First-principles data

Formula & Symmetry & Theory & Result \\
\hline
NbMoNi$_{14}$ & P4/mmm, #123 & r2SCAN with spin–orbit coupling & magnetocrystalline anisotropy energy per unit volume 0.21 MJ/m³; MAE 0.059 meV per magnetic atom \\
lithium tantalate (11$\bar{2}$0) covered by yttrium (0001) & - & r2SCAN+rVV10 with HSE06 band edges & Schottky barrier height for electrons 0.67 eV \\